With LAK on r²SCAN geometries, we obtain for an O atom (bonded to 4 In; 2.95 Å from the defect) at an O vacancy holding one H (charge +1; as H on metal; the missing O was bonded to 3 In and 1 Zn; nearest metals In at 2.1 Å, In at 2.2 Å, In at 2.6 Å, Zn at 3.3 Å and In at 3.4 Å) in amorphous oxide of In and Zn in the atomic ratio 5:1 (remark: such values missed their lab check; a learned potential made the glass; the sign means little, as η is near 1) a ¹⁷O C_Q of 1.27 MHz.

Calculations on a Zn atom (bonded to 5 O; 2.82 Å from the defect) at an O vacancy holding one H (charge +1; as H on metal; the missing O was bonded to 2 In, 1 Ga and 1 Zn; nearest metals In at 2.0 Å, In at 2.1 Å, Ga at 2.7 Å, Zn at 2.9 Å and Zn at 3.0 Å) in amorphous multicomponent oxide with In, Ga and Zn cations in a mole ratio of 3:2:1 with r2SCAN (remark: such values missed their lab check; a learned potential made the glass) yield a ⁶⁷Zn quadrupole coupling constant (C_Q) of 28.8 MHz and an EFG asymmetry parameter η of 0.47.